Simulation summary

PbSi5 (Fmm2), -3% uniaxial deformation along [100] by r2SCAN => DOS within ~0.4 eV of E_F 0.139 states/eV per atom, strain energy 8.639 meV per atom, uniaxial stress σ (positive in tension) -3.572 GPa
SnZn8Sr4GeSi6 (I-42m), under 2.5 GPa by r2SCAN => atomic volume 19.2 Å³ per atom
VScB2O6 (R-3) by r2SCAN => E_form -2.95 eV atom⁻¹
Y2SnTe4 (P1), P1 order by WC => directionally averaged hole effective mass (harmonic mean) 0.799 m0
Al2LuLaO6 (R32) by PBEsol => directionally averaged hole effective mass (harmonic mean) 0.943 m0
YbSb2O4I (P4/mmm) by optPBE-vdW => E_form -1.91 eV atom⁻¹
Zn2PdAgTi8 (I4/mmm), +1% [001] uniaxial strain, lateral dimensions fixed by HISS => theoretical electronic band gap 0.00 eV
MoZr3C4 (R-3m) by PBEsol => minimum optical phonon frequency ω_min at the Γ point (imaginary modes negative) 105.8 cm^-1
Pb2RuMnGd (I-4m2) by SOGGA11 => DOS within ~0.2 eV of E_F 0.957 states/eV per atom, spin polarization P close to the Fermi level -38.97 %, largest atomic spin magnetic moment 6.819 μ_B
Zr2N2O (I4/mmm) by RS-DDH => theoretical electronic band gap 2.87 eV
C4H4N8 (P21/c) by TASK (remark: doubtful) => directionally averaged hole effective mass (harmonic mean) 3.384 m0
Al3In5N4As4 (R3m), in the Ga5Al3N4As4 lattice by r2SCAN => average nearest-neighbor distance 2.159 angstrom, mean distance between the indium site and the 4 closest atoms 2.243 angstrom
Cd4MgO5 (I4/m), +1% uniaxial deformation along [100] by MACE-MPA-0 (machine-learned potential) => atomic volume 12.9 Å³ per atom
TiPbBa2O6 (Fm-3m), +3% equibiaxial strain in (001), other strain components zero by vdW-DF-C09 (remark: doubtful) => m_e* 0.33 m0
cubic Laves phase Co2Y, -1.6% (111) biaxial strain by PBEsol+SOC => net magnetization 0.49 μB/atom; vs lab value: unstrained Co2Y (amorphous): saturation moment per atom = 1.07 μB (per Co atom, extrapolated to 0 K)
Ta2GaInO8 (Cm) by HSE06 => unit-cell edge length a 12.93 angstrom, b lattice parameter 3.840 angstrom, cell parameter along the c axis 6.773 angstrom, ρ_calc 6.987 g/cm³, average nearest-neighbor distance 1.916 angstrom, conventional-cell β 107.5 degrees
CuLa3N3 (P4/mmm) by r2SCAN => C33 271.4 GPa, C44 49.14 GPa, Poisson's ratio (Hill) 0.278, isotropic aggregate V_P 5.418 km s⁻¹, shear sound speed (polycrystalline) 3.006 km s⁻¹, elastic-constant Debye temperature T_D 382.2 K
MnRu2Sb (Fm-3m) by HISS => compression modulus 221 GPa
HgAgKS2 (C2/m), +3% (010) biaxial strain by mBJ => theoretical direct gap E_g,dir 1.294 eV
In2Sn2Te5 (P-3m1) by vdW-DF2 => atomic volume 37.2 Å³ per atom
ZrMoN2 (R-3m) by MACE-MPA-0 (machine-learned potential) => C44 125.5 GPa, Poisson's ratio (Hill) 0.360, isotropic aggregate V_P 6.337 km s⁻¹, shear sound speed (polycrystalline) 2.964 km s⁻¹, elastic-constant Debye temperature T_D 442.6 K
Al8GaInAs4P6 (Pm) by B1WC => theoretical direct gap E_g,dir 2.163 eV, median energy of optical transitions 5.478 eV
Mn2MgSSe2 (Imm2), in the MgZn2SSe2 lattice by r2SCAN => Hill-averaged shear modulus G_H 12.05 GPa, Young's modulus E in the Hill approximation 34.40 GPa, largest atomic spin magnetic moment 4.443 μ_B, Poisson's ratio (Hill) 0.427, isotropic aggregate V_P 4.897 km s⁻¹, shear sound speed (polycrystalline) 1.748 km s⁻¹
Co4RuZr (F-43m) by SevenNet-0 (machine-learned potential) => atomic volume 12.8 Å³ per atom